r2SCAN+rVV10 predicts that perovskite BaZrO$_{3}$ with 1 Bi_Ba and 1 Li_Ba substitutions in 8 formula units (most favorable arrangement found, cell and ions relaxed, space group P4mm, referred to pseudo-cubic axes a ≤ b ≤ c) (remark: not checked against measurements; the cell is polar, so this may be a frozen ferroelectric's response; includes local shifts around the defects) has a P$_{ion}$ (formal charges) of 21.9 μC cm⁻².

r2SCAN+rVV10 predicts that perovskite BaTiO$_{3}$ with 1 La_Ba and 1 Li_Ba substitutions in 8 formula units (most favorable arrangement found, cell and ions relaxed, space group P4mm, referred to pseudo-cubic axes a ≤ b ≤ c) (remark: not checked against measurements; the cell is polar, so this may be a frozen ferroelectric's response; includes local shifts around the defects) has a P$_{ion}$ (formal charges) of 27.9 μC cm⁻².

DFT-LDA gives perovskite BaTiO3 with 4 Sr for Ba and 4 Hf for Ti in 8 formula units (one quasi-random cell, stress-free, space group P1, pseudocubic axes a ≤ b ≤ c) (remark: not checked against measurements; the cell is polar, so this may be a frozen ferroelectric's response; includes local shifts around the defects) a P$_{ion}$ (formal charges) of 7.5 μC cm⁻².

DFT-LDA gives a (110)-oriented SrZrO$_{3}$/BaZrO$_{3}$ perovskite superlattice (P42mc phase, stress-free 1/1 cation-layer sequence, a ≤ b along the pseudocubic axes) (remark: not checked against measurements; functionals disagree on whether it's polar; the cell is polar, so this may be a frozen ferroelectric's response) a P$_{ion}$ (formal charges) of 4.6 μC cm⁻².

DFT (PBEsol) gives perovskite KNbO3 ((111) film at +2% biaxial strain, space group Cm, pseudocubic axes a ≤ b ≤ c) (remark: not checked against measurements; the cell is polar, so this may be a frozen ferroelectric's response) a P$_{ion}$ (formal charges) of 29.5 μC cm⁻².

DFT-LDA gives (Al, F) co-substituted perovskite SrZrO$_{3}$ (1 Al on Zr sites and 1 F on O sites per 8 formula units) (zero-stress geometry in P1, lowest-energy atomic arrangement found, axes chosen so that a$_{pc}$ ≤ b$_{pc}$ ≤ c$_{pc}$) (remark: not checked against measurements; the cell is polar, so this may be a frozen ferroelectric's response; includes local shifts around the defects) a P$_{ion}$ (formal charges) of 2.9 μC cm⁻².

r2SCAN+rVV10 gives (Y, Cl) co-doped rutile TiO$_{2}$ with 1 Y replacing Ti and 1 Cl replacing O in 16 formula units (lowest-energy config. found, stress = 0, SG Cm, ideal rutile axes, a ≤ b) (remark: not checked against measurements; the rutile cell can't hold a distortion that may lower it; the cell is polar, so this may be a frozen ferroelectric's response; undoped rutile TiO2 comes out much too soft; includes local shifts around the defects) a P$_{ion}$ (formal charges) of 22.2 μC cm⁻².